With a calculation of effective masses (r2SCAN on HSE06's structure, without spin-orbit coupling), we obtain for CdSnTeO6 (P312) (remark: or more) an electrons' distance to the next band at their edge of 5.00 eV and an electrons' least distance to the next band, among the states near their edge of 5.00 eV.
Calculations on AlSnAsO6 (P312) with a calculation of effective masses (r2SCAN on HSE06's structure, without spin-orbit coupling) (remark: or more) yield an electrons' distance to the next band at their edge of 5.00 eV.
Calculations on TlInO2 (R-3m) with r²SCAN (remark: or more) yield an electrons' distance to the next band at their edge of 5.00 eV.
Calculations on TeO3 (Fd-3m) with r²SCAN (remark: or more) yield an electrons' distance to the next band at their edge of 5.00 eV.
With r2SCAN+rVV10, we obtain for zinc-blende CuCl (F-43m) (remark: or more) an electrons' distance to the next band at their edge of 5.00 eV and an electrons' least distance to the next band, among the states near their edge of 5.00 eV.
With r²SCAN, we obtain for PbSi2O6 (C2) (remark: or more) an electrons' distance to the next band at their edge of 5.00 eV and an electrons' least distance to the next band, among the states near their edge of 5.00 eV.
With a calculation of effective masses (r2SCAN on HSE06's structure, without spin-orbit coupling), we obtain for InAlTeO6 (P312) (remark: or more) an electrons' distance to the next band at their edge of 5.00 eV and a least vertical distance from the electrons' band to the next, near its edge, in r2SCAN of 5.00 eV.